Computed values

crystal & system & functional & remark & result \\
\hline
hydroxylated (001) face of anatase-phase TiO$_{2}$ bearing 4.7 terminal OH groups per square nanometer & C atom (in C4H12N, which has no bond to the surface; bonded to 2 H, N and C) of reacted BuNH2 (turned into C4H12N (with H from the slab, with no bond to the surface)), coverage 0.78 per nm² & r2SCAN+rVV10 & the real surface's full reconstruction is left out; other products may be lower & d(C–H) 1.09 Å; d(C–N) 1.49 Å; C–C bond length 1.52 Å; vertical position with respect to the top non-H surface atom prior to adsorption 1.9 Å \\
near-interface Ga dangling bond with three N back-bonds at Al$_{2}$SiO$_{5}$/GaN(0001) & 0.8 Å into the GaN from interface 1, the Ga face, (0001), of GaN against Al2SiO5 & hybrid DFT (HSE06) & one site in one model; one charge is only metastable; this method failed its lab check on Si and SiC & Fermi level position above the GaN VBM where the stable charge state changes between 0 and -1 3.53 eV; distance below the GaN CBM of the Fermi level at which charge states 0 and -1 have equal formation energy -0.32 eV; E$_{t}$ − E$_{v}$ (0/-1), a-Al$_{2}$SiO$_{5}$ 4.31 eV; CTL (0/-1) depth below the a-Al$_{2}$SiO$_{5}$ CBM 1.40 eV \\
gaseous RhOF⁺ & doublet, cation of: fluorooxorhodium & B2GP-PLYP-D3(BJ)//ωB97X-D3(BJ) & spin-contaminated & electronic energy of the S = 3/2 state relative to the S = 1/2 state 0.61 eV \\
clean Si(001)-(2×1) surface with rebonded SB step edges & reaction Si2H6(g) → Si2H5* + H* (dissociative adsorption) at two neighbouring rebonded atoms at a step's foot (bare Si and bare Si), 4.73 nm² cell & r2SCAN+rVV10 & this method missed its lab check on barriers; a structure isn't fully relaxed; the steps were kept buckled, though a level form with spins is lower in some methods & backward reaction barrier 2.03 eV \\
charge-compensated La-doped tetragonal ZrO$_{2}$ (P42/nmc) with La on 18.8% of cation sites and vacancies on 4.69% of O sites & stress-free, one quasi-random Zr26La6O61 cell & DFT (PBEsol) & not checked against measurements; the tetragonal cell is distorted, and is tetragonal only on average; nearer to cubic than to tetragonal & average ion-clamped dielectric constant ε$_{∞}$ 5.36 \\
otherwise clean Si(001)-2×1 with one P atom occupying the closest equivalent top site that is not bonded to the site & reaction H* + H* → H2(g) (recombinative desorption) at neighbouring atoms of two dimers in one row (Si-H and Si-H), 2.36 nm² cell & transition-state theory on rev-vdW-DF2//r2SCAN+rVV10 & r2SCAN+rVV10 missed its lab check on barriers; a bare dimer is flat rather than buckled in some state; its electronic state is in doubt & lg(k/s⁻¹) at 400 °C -0.9; lg(k/s⁻¹) at 600 °C 2.5; lg(k/s⁻¹) at 800 °C 4.7; lg(k/s⁻¹) at 1000 °C 6.2 \\
gaseous MoF3 & - & PBE0-D3(BJ) & - & dipole moment of the molecule, μ 0.00 D; HOMO level -7.34 eV; computed HOMO–LUMO gap 4.68 eV; ZPE 15.2 kJ/mol; standard-state entropy at 298 K 312 J/(mol K); harmonic wavenumber of the strongest infrared band 697 cm^-1 \\
reaction CH$_{3}$N(CH$_{3}$)CHC(CH$_{2}$)O(a) → CH$_{3}$N(CH$_{2}$)CHC(CH$_{2}$)O(a) + H(a) on δ-Ni$_{2}$Si(100), Ni termination, b < a < c axis convention & - & RPBE//rev-vdW-DF2 & not checked against measurements & reaction energy for separately adsorbed reactants and products 0.46 eV \\